DFT results

With OFR2, we obtain for orthorhombic TaNb2B4 (Immm, no. 71) a density of states within about 0.4 eV of the Fermi energy of 0.291 states/eV per atom.

With HSE06, we obtain for trigonal CoAg (P-3m1, no. 164) a density of states within about 0.4 eV of the Fermi energy of 0.277 states/eV per atom, a spin polarization ratio near the Fermi energy of -14.40 % and a largest local magnetic moment (spin contribution) of 2.267 μ_B.

Calculations on P replacing N in cubic CeN (Fm-3m, no. 225) (25% P doping) with AM05 yield a density of states within about 0.4 eV of the Fermi energy of 2.346 states/eV per atom and a largest local magnetic moment (spin contribution) of 0.000 μ_B.

With HISS, we obtain for a neutral H interstitial in La2Zn3MnGe4 (P-4m2) (30-atom cell) a density of states within about 0.4 eV of the Fermi energy of 0.251 states/eV per atom, a spin polarization ratio near the Fermi energy of -29.75 %, a cell spin magnetic moment of 11.68 μ_B and a largest local magnetic moment (spin contribution) of 4.243 μ_B.

Calculations on neutral antisite In on the Ag sublattice in cubic AgIn2 (Fm-3m, no. 225) (24-atom supercell) with MS-PBEl (remark: doubtful) yield a density of states within about 0.4 eV of the Fermi energy of 0.376 states/eV per atom.

Calculations on neutral antisite Zn on the Mg sublattice in rhombohedral ordered CaMg1.5Zn0.5 (R-3m, no. 166) (24-atom supercell) with BEEF-vdW yield a density of states within about 0.4 eV of the Fermi energy of 0.656 states/eV per atom.

Calculations on Pd replacing Pt in tetragonal SrPt2Cd4 (P42/mnm, no. 136) (1 in every 8 substituted) with r2SCAN+rVV10 yield a density of states within about 0.4 eV of the Fermi energy of 0.352 states/eV per atom.

Calculations on tetragonal ScPtPd2 (P4/mmm, no. 123) with PBEsol yield a density of states within about 0.4 eV of the Fermi energy of 0.713 states/eV per atom.